amorphous SiO2 film surface with an areal OH density of 4.1/nm², reaction O-H* + RuO4 → O-RuO3(OH)* at a full inhibitor layer of 1,2,4-triazole (bound by triazole + OH* → C2H2N3* + H2O; 3.4 per nm²), 1.45 nm² supercell, gas pressure 10 Pa by transition-state theory on HSE06-D3(BJ)//r2SCAN+rVV10 (remark: not checked against measurements; an unconfirmed saddle; its electronic state is in doubt; one patch of a glass that a learned potential made; the product can fall back, so it assumes a further step that takes 1 s; the slab has a lower form; with estimated vibrations) → common logarithm of the net per-site reaction rate in s⁻¹ at 150 °C, competition from other reactions ignored -33.6, common logarithm of the net per-site reaction rate in s⁻¹ at 250 °C, competition from other reactions ignored -29.5, common logarithm of the net per-site reaction rate in s⁻¹ at 350 °C, competition from other reactions ignored -26.7
amorphous Si3N4 with 4.3×10¹⁴ cm⁻² NH2 and 4.3×10¹⁴ cm⁻² NH, reaction [C5H7O2]* + HfCp2Cl2 → Cl* + [C5H7O2]Hf(C5H5)2Cl (HfCp2Cl2 = dichlorobis(cyclopentadienyl)hafnium) at a full inhibitor layer of acetylacetone (enol) (bound by Hacac + NH2* → C5H7O2* + NH3; 3.4 per nm²), 1.16 nm² supercell, gas pressure 10 Pa by transition-state theory on optB88-vdW//r2SCAN+rVV10 (remark: not checked against measurements; from a constrained structure, not a true saddle; its edge-sharing tetrahedra may be unusually reactive; one patch of a glass that a learned potential made; the final products' energy is unknown; the slab has a lower form; with estimated vibrations) → common logarithm of the net per-site reaction rate in s⁻¹ at 150 °C, competition from other reactions ignored -59.5, common logarithm of the net per-site reaction rate in s⁻¹ at 250 °C, competition from other reactions ignored -48.6, common logarithm of the net per-site reaction rate in s⁻¹ at 350 °C, competition from other reactions ignored -41.2
Ru(0001) (clean surface), reaction HfCl4 → HfCl4* (between the inhibitors) at a full inhibitor layer of butanal (bound by butanal → C4H7O* + ½ H2; 3.8 per nm²), 1.57 nm² supercell, gas pressure 10 Pa by transition-state theory on r2SCAN+rVV10 (remark: not checked against measurements; from a constrained structure, not a true saddle; the inhibitors move aside, over an unknown barrier; the top may be a constrained point on the way into the layer; with estimated vibrations) → common logarithm of the net per-site reaction rate in s⁻¹ at 150 °C, competition from other reactions ignored 1.5, common logarithm of the net per-site reaction rate in s⁻¹ at 250 °C, competition from other reactions ignored 1.1, common logarithm of the net per-site reaction rate in s⁻¹ at 350 °C, competition from other reactions ignored 0.9
a-HfO2 surface covered with fluorine at 6.7 atoms/nm², reaction F* + RuO4 → RuO4F* (bound by one of its O in the place of that F), 1.19 nm² supercell, gas pressure 10 Pa by transition-state theory on HSE06-D3(BJ)//r2SCAN+rVV10 (remark: r2SCAN+rVV10 missed its lab check on sticking probabilities; one patch of a glass that a learned potential made; the product can fall back, so it assumes a further step that takes 1 s; the slab has a lower form) → common logarithm of the net per-site reaction rate in s⁻¹ at 150 °C, competition from other reactions ignored -19.3, common logarithm of the net per-site reaction rate in s⁻¹ at 250 °C, competition from other reactions ignored -18.1, common logarithm of the net per-site reaction rate in s⁻¹ at 350 °C, competition from other reactions ignored -17.2, common logarithm of the net per-site reaction rate in s⁻¹ at 450 °C, competition from other reactions ignored -16.5